Relaxed structures from a DFT study of Y on Zr's site next to interstitial H in HfZrO4 (Pc)

They can include metastable forms and reference structures, such as a clean host or a free molecule. Learned potentials proposed many of the starting structures, and made any amorphous part.

A periodic cell (HHf24O96YZr23, charge -1, net moment 1 μB), relaxed in HSE06:
145
Lattice="-5.2731 -10.1022 5.0861 -5.25 5.0511 -10.1482 5.2808 -5.0511 -10.1641" pbc="T T T"
Zr -0.141 -1.183 -17.774
O -1.392 -4.859 -16.485
O -1.392 0.185 -16.495
O -0.693 -2.186 -15.953
Hf -2.437 -6.219 -15.227
Hf 0.199 -3.869 -15.234
Hf -2.43 -1.173 -15.223
O -3.815 -5.229 -13.957
O -1.176 -4.867 -13.964
O -3.784 -0.164 -13.96
O -1.165 0.176 -13.966
O -4.551 -7.927 -13.401
O -1.943 -7.212 -13.41
O -4.541 -2.874 -13.423
O 0.729 -2.864 -13.436
O -1.906 -2.178 -13.418
Zr -2.772 -8.918 -12.682
Zr -5.407 -6.236 -12.683
Zr -0.148 -6.238 -12.694
Zr -2.772 -3.867 -12.687
Zr 2.501 -3.872 -12.695
Zr -0.128 -1.182 -12.692
Zr -2.761 1.188 -12.686
O -4.034 -10.286 -11.411
O -1.407 -9.927 -11.413
O -4.033 -5.239 -11.416
O 1.203 -5.193 -11.417
O -1.413 -4.862 -11.411
O 3.937 -4.772 -11.411
O -3.999 -0.192 -11.419
O -1.383 0.191 -11.423
O -3.338 -7.914 -10.865
O -0.711 -7.25 -10.883
O -5.967 -7.246 -10.864
O -3.338 -2.859 -10.883
O 1.932 -2.849 -10.882
O -5.98 -2.241 -10.878
O -0.702 -2.187 -10.887
O -3.334 2.189 -10.873
Hf -2.438 -6.231 -10.154
Hf 2.829 -6.219 -10.208
Hf -2.436 -1.173 -10.162
Hf -5.073 1.159 -10.152
Hf -2.439 -11.285 -10.145
Hf -5.07 -8.927 -10.146
Hf 0.186 -8.936 -10.12
Hf -5.072 -3.887 -10.147
Hf 0.182 -3.868 -10.146
O -3.815 -10.278 -8.88
O -1.196 -9.938 -8.871
O -3.816 -5.234 -8.889
O 1.439 -5.242 -8.897
O -6.449 -4.875 -8.877
O -1.19 -4.874 -8.887
O 4.073 -4.87 -8.897
O -3.818 -0.176 -8.893
O -6.45 0.179 -8.852
O -1.191 0.179 -8.902
O -4.551 -2.867 -8.355
O 0.721 -2.87 -8.356
O -1.915 -2.179 -8.364
O -1.919 -12.282 -8.327
O 0.669 -7.96 -8.261
O -4.552 -7.924 -8.335
O -7.177 -7.23 -8.336
O -1.925 -7.233 -8.35
O 3.351 -7.222 -8.344
O -7.18 -2.186 -8.333
O -4.553 2.185 -8.347
Zr -0.139 -11.287 -7.597
Zr -2.776 -8.916 -7.602
Zr 2.487 -8.903 -7.619
Zr -5.402 -6.233 -7.603
Zr -0.151 -6.238 -7.603
Zr -8.035 -3.865 -7.595
Zr -2.778 -3.865 -7.615
Zr 2.484 -3.881 -7.627
Zr -5.415 -1.19 -7.597
Zr -0.139 -1.18 -7.628
Zr -2.784 1.198 -7.625
O -4.031 -5.22 -6.357
O -4.044 -0.167 -6.353
O -1.399 0.195 -6.365
O -4.035 -10.281 -6.332
O 1.233 -10.284 -6.328
O -1.406 -9.912 -6.333
O -9.278 -5.235 -6.32
O 1.222 -5.232 -6.34
O -6.663 -4.869 -6.331
O -1.412 -4.864 -6.342
O -0.709 -2.199 -5.856
O -0.69 -12.259 -5.766
O -3.348 -7.906 -5.791
O 1.928 -7.908 -5.787
O -5.975 -7.238 -5.79
O -0.721 -7.247 -5.798
O -8.609 -2.855 -5.789
O 1.926 -2.863 -5.809
O -3.358 -2.84 -5.828
O -5.995 -2.193 -5.807
O -3.346 2.194 -5.806
Hf 0.19 -13.967 -5.069
Hf -2.444 -11.279 -5.068
Hf -5.078 -8.919 -5.063
Hf 0.184 -8.923 -5.08
Hf -7.715 -6.222 -5.064
Hf -2.452 -6.221 -5.059
Hf -5.08 -3.876 -5.065
Hf 0.18 -3.869 -5.074
Hf -2.445 -1.15 -5.132
O -3.823 -10.282 -3.805
O -1.193 -9.918 -3.803
O -3.909 -5.305 -3.846
O -9.102 -5.23 -3.796
O -6.49 -4.85 -3.798
O -1.137 -4.941 -3.838
O -3.811 -0.17 -3.825
O -1.191 0.209 -3.819
O -1.821 -2.163 -3.435
O -1.931 -12.284 -3.26
O -7.192 -7.224 -3.265
O -1.941 -7.235 -3.251
O 0.72 -2.853 -3.277
O -4.609 -2.822 -3.315
O -4.577 -7.95 -3.232
Zr -2.786 -8.918 -2.519
Zr -5.415 -6.224 -2.532
Zr -0.142 -6.247 -2.522
Y -2.776 -3.883 -2.483
Zr -0.128 -1.15 -2.541
H -2.459 -1.505 -2.228
O -4.049 -10.294 -1.252
O -1.418 -9.94 -1.26
O -4.078 -5.293 -1.2
O -1.33 -4.934 -1.197
O -0.711 -2.2 -0.754
O -3.343 -7.927 -0.698
O -5.998 -7.254 -0.706
O -3.387 -2.89 -0.509
Hf -2.457 -11.29 0.005
Hf -5.085 -8.914 0.007
Hf -2.453 -6.233 0.02
O -3.829 -10.281 1.28
O -3.833 -5.246 1.306
O -4.564 -7.924 1.827

A periodic cell (HHf24O96YZr23, charge -2), relaxed in HSE06:
145
Lattice="-5.2731 -10.1022 5.0861 -5.25 5.0511 -10.1482 5.2808 -5.0511 -10.1641" pbc="T T T"
Zr -0.134 -1.184 -17.755
O -1.388 -4.865 -16.482
O -1.395 0.189 -16.486
O -0.676 -2.184 -15.934
Hf -2.402 -6.218 -15.197
Hf 0.193 -3.891 -15.202
Hf -2.426 -1.197 -15.23
O -3.777 -0.174 -13.961
O -1.169 0.179 -13.957
O -3.792 -5.231 -13.946
O -1.138 -4.9 -13.931
O -4.551 -7.92 -13.414
O -1.911 -7.229 -13.374
O -4.52 -2.877 -13.421
O 0.736 -2.835 -13.44
O -1.898 -2.191 -13.425
Zr -2.762 -8.914 -12.678
Zr -5.401 -6.234 -12.681
Zr -2.732 -3.892 -12.677
Zr 2.489 -3.841 -12.688
Zr -0.125 -1.168 -12.696
Zr -2.765 1.183 -12.691
Zr -0.042 -6.362 -12.541
O -4.036 -10.276 -11.401
O -1.4 -9.944 -11.449
O -4.04 -5.233 -11.414
O 1.185 -5.056 -11.436
O -1.418 -4.891 -11.38
O 3.841 -4.899 -11.416
O -3.995 -0.202 -11.415
O -1.39 0.199 -11.413
O 1.586 -7.489 -11.231
O -3.37 -7.907 -10.871
O -5.971 -7.239 -10.865
O -3.33 -2.862 -10.876
O 1.924 -2.797 -10.866
O -5.984 -2.231 -10.889
O -0.713 -2.178 -10.901
O -3.365 2.195 -10.879
O -0.798 -7.299 -10.798
Hf -2.428 -11.255 -10.157
Hf -5.078 -3.878 -10.153
Hf -2.439 -1.169 -10.157
Hf -5.073 1.143 -10.155
Hf -5.079 -8.924 -10.144
Hf 0.34 -8.9 -10.078
Hf 2.806 -6.253 -10.149
Hf -2.465 -6.237 -10.137
Hf 0.169 -3.835 -10.141
O -3.817 -10.267 -8.882
O -1.198 -9.878 -8.901
O -3.837 -5.228 -8.888
O 1.424 -5.24 -8.896
O -6.454 -4.879 -8.886
O -1.197 -4.858 -8.874
O 4.071 -4.846 -8.89
O -3.803 -0.17 -8.883
O -1.183 0.179 -8.892
O -6.413 0.127 -8.838
O -4.542 -2.867 -8.368
O -1.902 -2.182 -8.373
O -4.562 2.189 -8.357
O -1.927 -12.244 -8.34
O -4.553 -7.92 -8.337
O 0.672 -7.939 -8.267
O -7.179 -7.24 -8.345
O -1.956 -7.191 -8.291
O 3.349 -7.167 -8.301
O 0.726 -2.86 -8.341
O -7.178 -2.211 -8.347
Zr 2.473 -8.951 -7.695
Zr -0.168 -11.29 -7.599
Zr -2.767 -8.915 -7.611
Zr -5.416 -6.236 -7.614
Zr -0.169 -6.214 -7.59
Zr -8.059 -3.854 -7.588
Zr -2.777 -3.863 -7.625
Zr 2.487 -3.872 -7.621
Zr -5.405 -1.209 -7.575
Zr -0.143 -1.17 -7.613
Zr -2.787 1.204 -7.602
O -4.028 -5.237 -6.372
O -4.04 -10.265 -6.331
O 1.235 -10.284 -6.313
O -1.401 -9.918 -6.337
O -9.322 -5.245 -6.302
O 1.219 -5.22 -6.342
O -6.687 -4.895 -6.347
O -1.412 -4.861 -6.341
O -4.049 -0.167 -6.334
O -1.402 0.192 -6.35
O -3.348 -2.84 -5.858
O -0.698 -2.197 -5.852
O -0.721 -12.305 -5.773
O -3.345 -7.913 -5.777
O 1.925 -7.896 -5.812
O -5.986 -7.246 -5.794
O -0.716 -7.249 -5.796
O -8.605 -2.862 -5.759
O 1.931 -2.858 -5.804
O -6.014 -2.227 -5.843
O -3.34 2.209 -5.812
Hf 0.185 -13.975 -5.064
Hf -2.442 -11.258 -5.056
Hf -5.08 -8.911 -5.056
Hf 0.216 -8.917 -5.079
Hf -7.728 -6.226 -5.061
Hf -2.451 -6.229 -5.067
Hf -5.089 -3.898 -5.105
Hf 0.188 -3.864 -5.072
Hf -2.444 -1.16 -5.086
O -3.904 -5.312 -3.855
O -1.127 -4.947 -3.854
O -3.818 -10.27 -3.796
O -1.174 -9.916 -3.804
O -9.101 -5.233 -3.783
O -6.485 -4.863 -3.821
O -3.776 -0.143 -3.804
O -1.185 0.251 -3.811
O -4.606 -2.816 -3.458
O -1.822 -2.096 -3.394
O -7.185 -7.23 -3.266
O -1.933 -7.235 -3.258
O 0.717 -2.875 -3.267
O -1.933 -12.27 -3.244
O -4.577 -7.941 -3.223
Y -2.75 -3.837 -2.556
Zr -0.174 -1.165 -2.561
Zr -2.787 -8.902 -2.51
Zr -0.137 -6.251 -2.53
Zr -5.411 -6.203 -2.525
O -1.42 -9.929 -1.262
O -4.046 -10.279 -1.245
O -4.024 -5.228 -1.203
O -1.322 -4.92 -1.219
O -0.824 -2.269 -0.756
O -3.344 -7.901 -0.695
O -5.98 -7.24 -0.702
Hf -2.459 -11.277 0.005
Hf -5.084 -8.905 0.021
Hf -2.45 -6.197 0.021
H -2.961 -3.715 0.506
O -3.834 -10.3 1.283
O -3.933 -5.441 1.369
O -4.596 -7.983 1.878
